1. the gas-phase ligand exchange Al(C2H5)Cl2 + Zn(C2H5)2 → Al(C2H5)2Cl + Zn(C2H5)Cl: collision-limit rate theory on CCSD(T)//ωB97X-D3(BJ) (remark: not checked against measurements; no saddle was found, and the real rate may be far lower) upper bound on log10(k∞/cm³ molecule⁻¹ s⁻¹) at 100 °C -10.3, upper bound on log10(k∞/cm³ molecule⁻¹ s⁻¹) at 200 °C -10.3, upper bound on log10(k∞/cm³ molecule⁻¹ s⁻¹) at 300 °C -10.2, upper bound on log10(k∞/cm³ molecule⁻¹ s⁻¹) at 400 °C -10.2
2. the gas-phase ligand exchange Ti(N(CH3)2)2Cl2 + BH3 → TiH(N(CH3)2)2Cl + BH2Cl: collision-limit rate theory on ωB97M-V//ωB97X-D3(BJ) (remark: not checked against measurements; no saddle was found, and the real rate may be far lower) upper bound on log10(k∞/cm³ molecule⁻¹ s⁻¹) at 100 °C -20.8, upper bound on log10(k∞/cm³ molecule⁻¹ s⁻¹) at 200 °C -18.1, upper bound on log10(k∞/cm³ molecule⁻¹ s⁻¹) at 300 °C -16.4, upper bound on log10(k∞/cm³ molecule⁻¹ s⁻¹) at 400 °C -15.2
3. homogeneous gas reaction in which TiH2Cl2 and AlH3 swap ligands to yield TiH3Cl and AlH2Cl: collision-limit rate theory on CCSD(T)//ωB97X-D3(BJ) (remark: not checked against measurements; no saddle was found, and the real rate may be far lower; the pair may be trapped as a complex) upper bound on log10(k∞/cm³ molecule⁻¹ s⁻¹) at 100 °C -16.2, upper bound on log10(k∞/cm³ molecule⁻¹ s⁻¹) at 200 °C -14.6, upper bound on log10(k∞/cm³ molecule⁻¹ s⁻¹) at 300 °C -13.5, upper bound on log10(k∞/cm³ molecule⁻¹ s⁻¹) at 400 °C -12.8
4. the gas-phase protolysis ZnCl2 + (CH3)2NNH2 → Zn(CH3N(CH3)NH)Cl + HCl: collision-limit rate theory on PBE0-D3(BJ)//ωB97X-D3(BJ) (remark: the same calculation in ωB97M-V missed its lab check on rates; no saddle was found, and the real rate may be far lower) upper bound on log10(k∞/cm³ molecule⁻¹ s⁻¹) at 100 °C -24.0, upper bound on log10(k∞/cm³ molecule⁻¹ s⁻¹) at 200 °C -21.0, upper bound on log10(k∞/cm³ molecule⁻¹ s⁻¹) at 300 °C -18.9, upper bound on log10(k∞/cm³ molecule⁻¹ s⁻¹) at 400 °C -17.5